Cd$_3$Nd (Fm$\bar{3}$m) was studied in r2SCAN meta-GGA (remark: not the ground state), where its energy of formation equals -0.32 eV/atom. Within HSE06 hybrid DFT, Ga$_2$Sb$_4$N$_3$As$_3$ (Pmm2) (on the lattice of Ga2Al4N3As3) (remark: without LO-TO splitting) is found to have a top optical phonon of 722 cm-1. Within PET-MAD-S 1.6 (machine-learned potential), SnSi$_4$Ge$_2$C (Pm) is found to have a volume of 19.5 Å³/atom. CsRbCa$_2$Bi$_2$ (P4mm) was studied in DFT (PBEsol), where its mean electron mass equals 0.16 m_e. Within r²SCAN+D3(BJ), ZrHf$_2$Se$_4$Te$_2$ (P3m1) (on the lattice of ZrPt2Se4Te2) is found to have a density of states within about 0.2 eV of the Fermi level of 0.162 states/eV per atom. Within HSE06 hybrid DFT, Ru$_4$ZrGe$_3$ (Im$\bar{3}$m) is found to have a density of states within about 0.4 eV of the Fermi level of 0.161 states/eV per atom, a shear modulus (Hill average) of 103.0 GPa, a Young's modulus (Hill average) of 270.7 GPa, a highest zone-centre vibration of the computed cell of 293.6 cm⁻¹, an energy of mixing from RuGe and RuZr in the Pm-3m structure of -58.87 meV/atom and a Poisson's ratio (Hill average) of 0.314. Within r²SCAN+SOC, HfZrTa2Ge2 (I4mm) is found to have a density of states within about 0.2 eV of the Fermi level of 0.412 states/eV per atom. Within r2SCAN meta-GGA, Al$_4$PAsSb$_2$ (R3m) is found to have a volume of 25.4 Å³/atom.